Calculated properties

Crystal & Symmetry & System & Functional & Remark & Defect formation energy [eV] \\
\hline
F₆HSnTl & P1 & neutral F vacancy (site 6 of 6), 36-atom cell, chemical potentials of the pure elements & HSE & doubtful: it includes the strain energy of another functional's geometry & 4.1 \\
Al₆As₂P₃Sb & Cm & neutral Al vacancy (site 1 of 6), 36-atom cell, chemical potentials of the pure elements & HSE & doubtful: it includes the strain energy of another functional's geometry & 3.8 \\
Cu₆Ga₆Zr & C2/m & neutral antisite Cu on the Ga sublattice (site 3 of 3), 26-atom cell, chemical potentials of the pure elements & LDA & doubtful: it includes the strain energy of another functional's geometry & 0.6 \\
Cd6S5Se & C2 & neutral S vacancy (site 2 of 3), 36-atom cell, from the pure elements & SG4 & doubtful: it includes the strain energy of another functional's geometry & 2.7 \\
Ir & C2/m & neutral N interstitial, 27-atom cell, from the pure elements & GAM & doubtful: it includes the strain energy of another functional's geometry & 4.5 \\
Sn2HgS3 & I4/mmm & neutral Hg vacancy, 30-atom cell, from the pure elements & MACE-MPA-0 (machine-learned potential) & - & -0.5 \\
AgAlAu₄Zn₂ & R3̄m & neutral antisite Al on the Ag sublattice, 32-atom cell, chemical potentials of the pure elements & GGA-PBEsol & - & -0.6 \\
Ag₂Ca₃Zn & Cmmm & neutral Ag vacancy, 24-atom cell, chemical potentials of the pure elements & HSE & doubtful: it includes the strain energy of another functional's geometry & 0.7 \\